r2SCAN run on Mn2AgZn9 [P4/mmm] finished: plasma energy = 3.82 eV, r.m.s. Fermi speed = 5.06 ×10⁵ m/s, ρ_0 × λ = 19.1 ×10⁻¹⁶ Ω m², minimum plasma frequency = 3.50 eV, maximum plasma frequency = 3.97 eV, electrical resistivity times electron mean free path (ρ·λ) for transport along the best axis = 18.5 ×10⁻¹⁶ Ω m²
r2SCAN+rVV10 run on Cs2Sc2TiSe6 [C2/m] finished: absolute value of the nuclear quadrupole coupling constant of scandium = 0.977 MHz, maximum scandium nuclear quadrupole resonance (NQR) frequency = 0.204 MHz, V_zz at the Ti nucleus = -0.64 ×10²¹ V/m², η_Q(Ti) = 0.17, absolute value of the nuclear quadrupole coupling constant of titanium = 3.84 MHz, maximum titanium nuclear quadrupole resonance (NQR) frequency = 0.821 MHz
r2SCAN+rVV10 run on MgIn2Te4 [I-42m] finished: B/G = 2.00, P-wave velocity V_P = 3.06 km s⁻¹, transverse elastic wave velocity v_t = 1.68 km s⁻¹, mean sound speed = 1.87 km s⁻¹, Debye temperature T_D = 170 K, minimum lattice thermal conductivity κ_min = 0.33 W/(m K)
r2SCAN run on CeMoN3 [Pnma] finished: plasma energy = 3.09 eV, r.m.s. Fermi speed = 2.93 ×10⁵ m/s, ρ_0 × λ = 16.3 ×10⁻¹⁶ Ω m², minimum plasma frequency = 2.93 eV, maximum plasma frequency = 3.20 eV, electrical resistivity times electron mean free path (ρ·λ) for transport along the best axis = 15.6 ×10⁻¹⁶ Ω m²